formula & space group & case & functional & remark & result \\
\hline
Mg$_{3}$Hf$_{3}$Cu$_{3}$Zn$_{2}$In & Imm2, no. 44 & - & r²SCAN & - & DOS within ~0.4 eV of E$_{F}$ 0.343 states/eV per atom; enthalpy of mixing ΔH$_{mix}$ from the F$\bar{4}$3m end members MgHfCuZn and MgHfCuIn -1.142 meV/atom \\
Mn$_{3}$FeNi$_{2}$Ge$_{2}$ & Fmmm, no. 69 & - & GGA-PBEsol & - & DOS within ~0.4 eV of E$_{F}$ 0.831 states/eV per atom; spin polarization around the Fermi energy -9.05 %; G$_{VRH}$ 80.23 GPa; E$_{VRH}$ 209.6 GPa; highest Gamma-point phonon wavenumber of the calculated cell 316.1 cm^-1; maximum spin magnetic moment on a single atom 2.483 μB \\
MnCu & P4/mmm, no. 123 & on the lattice of MnPd & WC & - & DOS within ~0.4 eV of E$_{F}$ 0.653 states/eV per atom; maximum spin magnetic moment on a single atom 3.672 μB \\
Ti$_{4}$NbWAl$_{6}$ & C2/m, no. 12 & - & r²SCAN+D3(BJ)-ATM & - & DOS within ~0.4 eV of E$_{F}$ 0.625 states/eV per atom \\
Zn$_2$Pt$_4$Sc$_2$PrLa & C222 & - & HSE & - & DOS within ~0.4 eV of E$_{F}$ 0.513 states/eV per atom; spin polarization around the Fermi energy 2.56 %; maximum spin magnetic moment on a single atom 2.031 μB \\
ZrMoS$_{2}$SeTe & P1, no. 1 & - & MS0 & - & DOS within ~0.4 eV of E$_{F}$ 0.528 states/eV per atom \\
Sn$_{2}$Ge$_{3}$Se$_{6}$ & C2, no. 5 & - & GGA-PBEsol & - & DOS within ~0.4 eV of E$_{F}$ 0.364 states/eV per atom \\
Pt$_{5}$S$_{3}$Se$_{5}$Te$_{2}$ & P3m1, no. 156 & - & LDA (VWN) & - & DOS within ~0.4 eV of E$_{F}$ 0.300 states/eV per atom \\
Ba4Mg2CuAuSn4 & Imm2 & - & HSE12s & - & DOS within ~0.4 eV of E$_{F}$ 0.661 states/eV per atom \\
La4SnPb3O4 & I4mm & - & GGA-PBEsol & doubtful & DOS within ~0.4 eV of E$_{F}$ 0.300 states/eV per atom \\
Hf$_{3}$TaS$_{6}$TeSe & Cm, no. 8 & - & r²SCAN+D3(BJ) & - & DOS within ~0.4 eV of E$_{F}$ 0.345 states/eV per atom; highest Gamma-point phonon wavenumber of the calculated cell 329.9 cm^-1; enthalpy of mixing ΔH$_{mix}$ from the C2/m end members Hf$_{3}$TaS$_{6}$Se$_{2}$ and Hf$_{3}$TaS$_{6}$Te$_{2}$ 2.262 meV/atom \\
Ta$_{2}$Nb$_{3}$TiC$_{6}$ & P3m1, no. 156 & - & HSE & - & DOS within ~0.4 eV of E$_{F}$ 0.275 states/eV per atom \\
Zr$_{2}$TiSnS$_{6}$Se$_{2}$ & Cm, no. 8 & - & r²SCAN & - & DOS within ~0.4 eV of E$_{F}$ 0.121 states/eV per atom \\
Cu$_{5}$Sn & P2/m, no. 10 & - & LDA & - & DOS within ~0.4 eV of E$_{F}$ 0.277 states/eV per atom \\
NiPt$_{5}$Rh$_{2}$ & I4/mmm, no. 139 & - & r²SCAN & - & DOS within ~0.4 eV of E$_{F}$ 1.291 states/eV per atom; spin polarization around the Fermi energy -20.30 %; highest Gamma-point phonon wavenumber of the calculated cell 228.8 cm^-1; maximum spin magnetic moment on a single atom 1.120 μB; enthalpy of mixing ΔH$_{mix}$ from the Pm$\bar{3}$m end members Ni$_{3}$Rh and Pt$_{3}$Rh -35.43 meV/atom \\
ZrTiW4Mo6 & C2/m & - & GGA-PBEsol & - & DOS within ~0.4 eV of E$_{F}$ 0.622 states/eV per atom; G$_{VRH}$ 109.2 GPa; E$_{VRH}$ 286.7 GPa; Poisson's ratio (Voigt–Reuss–Hill average) 0.313; longitudinal sound velocity v$_{l}$ (polycrystalline) 5.620 km s⁻¹; polycrystalline transverse sound velocity 2.932 km s⁻¹ \\
Rb$_{2}$In$_{2}$PbSn & P4mm, no. 99 & - & GGA-PBEsol & doubtful & DOS within ~0.4 eV of E$_{F}$ 0.273 states/eV per atom \\
Fe$_{3}$CoNi$_{2}$Zn$_{2}$N$_{2}$ & Fmmm, no. 69 & - & GGA-PBEsol & - & DOS within ~0.4 eV of E$_{F}$ 0.898 states/eV per atom; spin polarization around the Fermi energy -26.75 %; G$_{VRH}$ 88.61 GPa; E$_{VRH}$ 229.4 GPa; highest Gamma-point phonon wavenumber of the calculated cell 727.2 cm^-1; maximum spin magnetic moment on a single atom 1.684 μB \\
YbRu$_{2}$Si$_{2}$ & I4/mmm, no. 139 & - & r²SCAN & doubtful & DOS within ~0.4 eV of E$_{F}$ 3.013 states/eV per atom \\
TaNbIr$_{4}$Al$_{6}$ & I4/mmm, no. 139 & - & HISS & - & DOS within ~0.4 eV of E$_{F}$ 0.160 states/eV per atom \\
LuScIn4S8 & C2/m & -3% biaxial strain in the (010) plane & SG4 & - & DOS within ~0.4 eV of E$_{F}$ 0.381 states/eV per atom \\
Si$_{2}$CGe & P3m1, no. 156 & - & GGA-PBEsol & - & DOS within ~0.4 eV of E$_{F}$ 0.206 states/eV per atom \\
Sr2CaIn3Bi6 & C2/m & +4.5% shear strain between [001] and [010] & HISS+SOC & - & DOS within ~0.4 eV of E$_{F}$ 0.414 states/eV per atom; E$_{strain}$ 1.784 meV/atom; shear stress τ 0.439 GPa \\
CrRh$_{2}$Sn & I4/mmm, no. 139 & +2% uniaxial strain along [110] & GGA-PBEsol & - & DOS within ~0.4 eV of E$_{F}$ 0.598 states/eV per atom; highest Gamma-point phonon wavenumber of the calculated cell 248.2 cm^-1; maximum spin magnetic moment on a single atom 2.763 μB; E$_{strain}$ 4.505 meV/atom; uniaxial normal stress (compression negative) 4.478 GPa \\